Simulation summary

compound; system; theory; remark; bulk-referenced EA on the higher-vacuum-level side of the slab [eV]
free-standing Hf0.5Zr0.5O2 slab (parent phase: monoclinic P21/c, orientation: (010), cation layers: 6); 27 Å² surface cell with 1 × (3 O replaced with 2 N) on top and the same number on the bottom, alternating planes of Hf and Zr; HSE06 on r2SCAN+rVV10 geometries; "not checked against measurements; the k-mesh can miss a band edge"; 1.47